DFT results

When Al1 Fe1 O6 Rh2 (space group #51) is calculated with r²SCAN+U, the magnetic moment per atom is 0.00 μB per atom.